With DFT-HSE06, we obtain for Sb substituting for Bi in Ga2SnBi2 in I4/mmm (1 in 10) (remark: doubtful: it includes the strain energy of another functional's geometry) a substitution energy of 0.07 eV. Calculations on Ge substituting for Sb (site 2 of 2) in GaAlPSb in Pm (1 in 8) with r2SCAN+rVV10 yield a computed widest gap near the Fermi level of 0.422 eV and a computed gap between filled and empty levels of 0.000 eV. With DFT-PBEsol, we obtain for B₂Fe₄MnP in Fmmm a lattice constant a of 7.650 Å, a lattice constant b of 7.654 Å and a lattice constant c of 10.10 Å. Calculations on a (100) film of Pd4Au4Ag (about 8 Å thick (on the ordered crystal's own axes)) with DFT (LDA) yield a work function of 5.50 eV. With DFT-r2SCAN, we obtain for a (110) slab of CaGa₅Sc₄ in P4/mmm (d_slab = 7.1 Å) a surface energy of 1.10 J/m2. Calculations on a (010) slab of BiCaCu in Pnma (d_slab = 4.6 Å) with DFT-r2SCAN yield an ionization energy of 3.30 eV. With DFT-HSE06, we obtain for the (001) surface of MoSn2O6 in P42/mnm (14.6 Å film) an ionization energy of 4.64 eV. With DFT-HSE06, we obtain for rhombohedral CNi₃ a formation energy of 0.12 eV/atom. In the lab, CNi3 (hexagonal, R-3c) shows a formation enthalpy of 36 kJ/mol, or 0.0933 eV/atom (298 K). Calculations on the (100) surface of CaMgGa3 in I-4m2 (6.3 Å film) with DFT-HSE06 (remark: doubtful: the cells may differ in a second way, such as a distortion that only some of them made, so their differences needn't come from the stated change) yield a density of states within about 0.2 eV of the Fermi level of 0.564 states/eV per atom. Calculations on a (101̄0) slab of BiGaTe₂ in R3̄m (d_slab = 3.8 Å) with DFT-r2SCAN yield a surface energy of 0.38 J/m2. With DFT-PBEsol, we obtain for Ta substituting for Hf in tetragonal SrHfO3 in I4/mcm (25% Ta) (remark: doubtful) a net spin moment of the cell of 0.208 μB and a largest spin moment on one atom of 0.069 μB. With DFT-HSE06, we obtain for a (010) slab of CsF₃Sn in Pnma (d_slab = 4.5 Å) an ionization energy of 6.11 eV. With HSE12, we obtain for In₁₀La₂Ni in I4/mmm (remark: doubtful) a density of states within about 0.4 eV of the Fermi level of 0.320 states/eV per atom. With DFT-HSE06, we obtain for a (100) slab of ordered Mg₀.₇₅Zn₀.₂₅O in Imm2 (d_slab = 3.5 Å) a mean distance to the nearest neighbour of 1.933 Å, a distance between the film's outermost nuclei of 1.919 Å and a shortest distance between two atoms of 1.921 Å. Calculations on ordered Sn₀.₄Ge₀.₆Te in Cm with PET-MAD-S 1.6 (machine-learned potential) yield a formation energy of -0.12 eV/atom. With HSEsol, we obtain for a (11-20) film of KYbS2 (about 8 Å thick, with Cs for the outermost K) (remark: 4f levels left out) an electron affinity of 1.53 eV. Calculations on a (010) slab of ordered InP₀.₅As₀.₅ in Cm (d_slab = 8.5 Å) with r2SCAN+D3(BJ)-ATM (remark: doubtful: it includes the strain energy of another functional's geometry) yield a surface energy of 0.73 J/m2. With DFT-r2SCAN, we obtain for an aluminum-on-cobalt substitution in CoCuPdSn in P3m1 (1 out of 9) (remark: doubtful) a substitution energy of -1.41 eV. With WC+SOC, we obtain for ordered InTe₀.₅Se₀.₅ in R3̄m a density of states within about 0.4 eV of the Fermi level of 0.467 states/eV per atom. With DFT-PBEsol, we obtain for a neutral missing indium atom (site 3 of 6) in As₃Ga₂In₆N₅ in P3m1 (48-atom cell, μ_i = μ_i(pure element)) a formation energy of 4.61 eV. With DFT-r2SCAN, we obtain for FeCoPd2AsP in I212121 a mean distance from As to its 5 nearest neighbours of 2.308 Å. Calculations on a (010) slab of BiO₈SbSc₂ in Cmmm (d_slab = 6.9 Å) with DFT-PBEsol yield a computed smallest direct gap of 1.025 eV. Calculations on an arsenic-on-selenium substitution (site 3 of 4) in ordered Hf₀.₇₅Ti₀.₂₅Se₂ in P3̄m1 (1 out of 24) with PET-OMat-S+D3(BJ) (machine-learned potential) yield a substitution energy of 1.59 eV. With DFT-PBEsol, we obtain for a (100) film of AuCaGa₂Pd (approximately 8 Å thick, indexed in the ordered unit cell, with Ag on the outermost Au sites) a work function of 3.90 eV. Calculations on LiNbSe₃ in R3̄ with MACE-MPA-0 (machine-learned potential) yield a bulk modulus of 23 GPa. With AM05, we obtain for an iron-on-cobalt substitution in Co₄IrTi in F4̄3m (1 out of 16) (remark: doubtful: it includes the strain energy of another functional's geometry) a substitution energy of -0.12 eV. Calculations on F₆NaRhSr in P312 with DFT-PBEsol yield a bulk modulus of 58 GPa. With DFT-HSE06, we obtain for a (101̄0) slab of PtY₃Zn₂ in P3̄m1 (d_slab = 8.5 Å) (remark: doubtful: it includes the strain energy of another functional's geometry) a surface energy of 1.18 J/m2. With DFT-r2SCAN, we obtain for ordered In₀.₅Ga₀.₁₂₅Al₀.₃₇₅Sb in Cm a lattice constant a of 14.89 Å, a lattice constant b of 4.494 Å, a lattice constant c of 15.58 Å and a β of the conventional cell of 99.97 °. With DFT-PBEsol, we obtain for AlIn₃N₃P in P3m1 a density of states within about 0.4 eV of the Fermi level of 0.101 states/eV per atom. With EAM (force field), we obtain for the (11-20) surface of CoPt3Cu3 in R3m (6.6 Å film) a surface energy of 2.14 J/m2. Calculations on a neutral missing silver atom in Ag₆Ga₈In in R3̄ (periodic cell with 30 atoms) with DFT-PBEsol yield a density of states within about 0.4 eV of the Fermi level of 0.299 states/eV per atom.